Calculated properties

In3Al5N8 in Cm, Mg substituting for Al (site 4 of 5), 1 in 10
functional: DFT-LDA
remark: doubtful
net spin moment of the cell: 0.306 μB
largest spin moment on one atom: 0.097 μB

In3Al2N3P2 in Cm, (010) surface, 5.4 Å film
functional: HSEsol
ionization energy: 5.5 eV